When Sb₂PoSe₂ (R3m) is calculated with r2SCAN+rVV10, the effective valence band density of states (300 K) is 3e+19 per cm³ and the energy offset between the first and second valence bands is 0.37 eV.